Computed values

We ran r²SCAN on CsKCdPbO4 [P2/m] and found that its incompressibility is 79 GPa.

We ran r²SCAN on LiLuS2 [R-3m] and found that its incompressibility is 54 GPa.

When V2IrC [P63/mmc] is calculated with PET-OMat-S (machine-learned potential), the incompressibility is 263 GPa.

When Ta5VMo4 [P4/mmm] is calculated with PBEsol, the incompressibility is 236 GPa.

We ran SevenNet-0 (machine-learned potential) on Hf2TaIr5 [Pbam] and found that its incompressibility is 261 GPa.

We ran PET-MAD-S 1.6 (machine-learned potential) on Ba5Mg [P4/mmm] and found that its incompressibility is 8 GPa.

When NaLiScSbS4 [P2/m] is calculated with MACE-MPA-0+D3(BJ) (machine-learned potential), the incompressibility is 53 GPa.

We ran MACE-MPA-0 (machine-learned potential) on MgCd2ZnTe4 [Cm] and found that its incompressibility is 36 GPa.

We ran PBEsol on ThNiPb [F-43m] and found that its incompressibility is 104 GPa.

When B1 PbTe is calculated with r²SCAN, the incompressibility is 42 GPa. As measured, it has a bulk modulus of 41.3 GPa (cubic, from single-crystal elastic constants).

We ran SevenNet-l3i5 (machine-learned potential) on Cs2K2SnGeF12 [C2] and found that its incompressibility is 16 GPa.

When Zr2PS2 [R-3m] is calculated with LDA, the incompressibility is 59 GPa.